[PBE0] Hf2SnGeO8 (Immm), +1% biaxial strain in the (100) plane: theoretical smallest direct gap = 4.436 eV
[DFT-PBEsol] KZnLaH6 (P3m1, trigonal), [0001]–[1-100] shear strain: +3%: lowest optical phonon at the zone centre (negative if imaginary) = 116.0 cm⁻¹, mean electronic relative permittivity = 6.949
[vdW-DF-cx] ordered Ba0.5Ca0.5TiO3 (Fm-3m, cubic), (111) in-plane biaxial strain of -1.5% (remark: doubtful: the result may have an error that comes from the set-up or the analysis): hole mass (harmonic mean over directions) = 1.159 m_e
[PET-OMAD-S (machine-learned potential)] Zr3Fe4Sb2 (P-62m, hexagonal), at a pressure of 4.5 GPa: volume = 15.9 Å³/atom
[SevenNet-l3i5 (machine-learned potential)] ordered Sn1.5Ge1.5As4 (R3, rhombohedral): elastic constant C44 = 5.67 GPa
[r2SCANh] Y2Al3B3N8 (Pm, monoclinic), in the unit cell of In2Al3B3N8: theoretical smallest direct gap = 2.438 eV
[DFT (r2SCAN)] ordered Hf0.25Ti0.75Si2 (C222, orthorhombic), (001) in-plane biaxial strain of +2%: density of states within about 0.4 eV of the Fermi level = 0.334 states/eV per atom
[DFT-PBE] Sr2TiSnO6 (Fm-3m), +2% uniaxial strain along [110]: hole mass (harmonic mean over directions) = 1.117 m_e
[hybrid DFT (HSE06)] AlVTe4, sheet, +1.6% biaxial strain in its plane: theoretical band gap = 0.00 eV
[DFT-PBE] Mn2Ni4InSb (R-3m, rhombohedral): density of states within about 0.2 eV of the Fermi level = 0.643 states/eV per atom, spin polarisation near the Fermi level = -27.96 %, largest spin moment on one atom = 3.606 μB
[DFT-PBEsol] CaPbHfTiO6 (Pm, monoclinic), at a pressure of 6 GPa (remark: doubtful): hole mass (harmonic mean over directions) = 0.848 m_e
[DFT (r2SCAN)] Cr6IrPd (P-6m2, hexagonal): density of states within about 0.2 eV of the Fermi level = 1.353 states/eV per atom